Computed values

compound	space group	functional	remark	E_mix (ref. Cu2ZnSiTe4 and Ag2ZnSiTe4, both I-42m) [meV per atom]
Ag1 Cu1 Si1 Te4 Zn1	No. 5	r2SCAN	doubtful: it includes the strain energy of another functional's geometry	4.061